[HSE06] Pd9AgSn2 in P4/mmm, Co substituting for Pd (site 2 of 4), 1 in 18: substitution energy = 0.21 eV
[PET-OMat-S (machine-learned potential)] Al6PtLa2Si4 in R-3m, #166, (10-11)-oriented surface, 10.8 Å thick film: specific surface energy = 1.13 J/m²
[r2SCAN+D3(BJ)-ATM] Sn2Cu2La3 in Immm, #71, (100)-oriented surface, 4.4 Å thick film: workfunction = 2.85 eV
[r²SCAN] InPdBa in P213, #198: ΔHf = -0.67 eV per atom
[PBEsol] GaZnMoTa2 in Pmc21, #26: volume per atom = 15.6 Å³ per atom
[r²SCAN] Ir4La2GeSi3 in P-4m2, #115, neutral interstitial Ir (Ir_i), calculated in a cell of 30 atoms: N(E) within ~0.4 eV of EF = 0.402 states/eV per atom
[HSE06] MnBi2ZnO6 in R3, #146: lattice constant a = 5.533 angstrom, c-axis lattice parameter = 13.73 angstrom
[PET-OMat-S (machine-learned potential)] Hg3ZnCd2S5Te in P1, #1: K0 = 50 GPa
[PBEsol] TaSr5Sb3O15 in P3m1, #156: volume per atom = 13.3 Å³ per atom
[r²SCAN] CuAu3Ba2 in Fmmm, #69, neutral Au vacancy (VAu) (site 1 of 2), relative to the pure elements, supercell of 36 atoms: formation enthalpy = 1.36 eV
[HSE06] GaZnRu2Sc4 in R-3m, #166, (11-20)-oriented surface, 9.1 Å thick film: calculated bandgap = 0.00 eV
[SevenNet-l3i5 (machine-learned potential)] SrPdZnGe2 in I-4m2, neutral He interstitial, 25-atom cell, from the pure elements: formation enthalpy = 0.49 eV
[r²SCAN] CuMoTiHf in P4mm, #99: ΔHf = -0.12 eV per atom
[LDA] Sn4TeSe3 in Pm-3m (remark: doubtful: the cell and its end members may not have kept one structure): enthalpy of mixing ΔH_mix from the Fm-3m end members SnTe and SnSe = 23.68 meV atom⁻¹
[mTASK] SnMgP, thin film exposing the (100) face, slab thickness of about 9 Å, indexed in the ordered cell, Mg atoms nearest the surface replaced with Cd (remark: doubtful): N(E) within ~0.2 eV of EF = 0.277 states/eV per atom
[HSE06] AlMo4Nb2Ti in R-3m, #166, neutral Al-on-Nb antisite (AlNb), calculated in a cell of 32 atoms: N(E) within ~0.4 eV of EF = 0.733 states/eV per atom
[HISS] LuPtSn in P-62m: N(E) within ~0.2 eV of EF = 0.243 states/eV per atom
[N12-SX] Hg2Zn3Se3Te2 in Cm, (010) surface, 4.2 Å film: calculated bandgap = 2.58 eV
[MACE-MPA-0 (machine-learned potential)] Ti4C3O in R-3m, #166: volume per atom = 10.1 Å³ per atom
[r²SCAN] In5As2Sb3 in Cm, #8, Si substitutional on Sb (SiSb) (site 2 of 3), sublattice concentration 1/9 (remark: doubtful): substitution energy = 1.19 eV
[PBEsol] GaIn3Te4 in R-3m, #166: ΔHf = -0.27 eV per atom
[SevenNet-l3i5 (machine-learned potential)] A15 Mo3Al in Pm-3n, Ti substituting for Mo, 1 in 24: substitution energy = -0.39 eV
[r2SCAN+D3(BJ)] zircon-type VLuO4, Br substitutional on O (Br_O), sublattice concentration 1/24: substitution energy = 4.46 eV
[r²SCAN] AlInSe3, isolated sheet (remark: doubtful): E_vac − E_CBM = 5.01 eV
[r2SCAN+rVV10] Ge2BiSb3Te8 in Cm, #8, Pb substitutional on Sb (PbSb) (site 2 of 3), sublattice concentration 1/9 (remark: doubtful): c-axis lattice parameter = 27.99 angstrom
[PBEsol] MnIrPt2 in P4/mmm: lattice constant a = 3.812 angstrom, c-axis lattice parameter = 3.890 angstrom
[HSE06] AlPdGd in P-62m, #189, (10-10)-oriented surface, 12.4 Å thick film: calculated bandgap = 0.00 eV
[WC] BeCs4P2 in R-3m, #166, neutral Cs vacancy (VCs) (11-fold site), calculated in a cell of 28 atoms (remark: doubtful): cell spin magnetic moment = 0.000 μB, maximum site-projected spin moment = 0.000 μB
[HSE06] Co2AlSi2 in P-3m1, Sb substituting for Co, 1 in 12: substitution energy = 4.50 eV
[HSE06] Pd3Eu, thin film exposing the (111) face, ≈7 Å thick, Eu → Sc substitution at the outermost Eu sites: N(E) within ~0.2 eV of EF = 0.238 states/eV per atom, degree of spin polarisation around EF = 2.36 %, maximum site-projected spin moment = 6.097 μB
[PBEsol] ZnHg2Cd2S5 in Cm, #8 (remark: without LO-TO splitting): maximum zone-center phonon frequency (no LO-TO splitting) = 307 cm^-1
[BEEF-vdW] TiTe in P4/nmm, #129, neutral Ti-on-Te antisite (TiTe), calculated in a cell of 32 atoms: N(E) within ~0.4 eV of EF = 0.799 states/eV per atom